DFT results

| compound | symmetry | functional | energy of formation [eV per atom] |
|---|---|---|---|
| Sr11Cu2S7 | R3m | DFT-r2SCAN | -1.72 |
| monoclinic Na3Fe2(PO4)3 | C2/c | DFT-r2SCAN | -2.27 |